| crystal | symmetry | functional | mean phonon frequency [cm-1] | Debye temperature of the mean phonon frequency [K] | widest phonon gap [cm-1] | zero point energy [meV/atom] | isochoric specific heat at 298 K [J/(g K)] |
|---|---|---|---|---|---|---|---|
| HgAsP | C2, No. 5 | r²SCAN+rVV10 | 153 | 294 | 92 | 28.5 | 0.228 |